When Mn2Fe2CoNi3 (space group #99) (at 20 GPa) is calculated with GGA-PBEsol (remark: doubtful), the density of states within about 0.2 eV of the Fermi level is 1.168 states/eV per atom and the spin polarisation near the Fermi level is -1.44 %.
When nickel dioxide (space group #63) (on the lattice of CuO2) is calculated with r2SCAN+rVV10, the density of states within about 0.2 eV of the Fermi level is 0.584 states/eV per atom.